Calculated properties

Q: What does DFT (PBEsol) give for interstitial O solute at the asymmetric θ-CuAl2 grain boundary with boundary planes (-5 -3 4) and (-3 2 1) and misorientation angle 31° (number 46 of 88 candidate sites, most stable first, ranked by a machine-learned force field, solute areal density 0.91 nm⁻²) (remark: not checked against measurements)?
A: The segregation energy with the solute's ground-state site in bulk CuAl2 taken as zero (negative when bound) is 1.12 eV.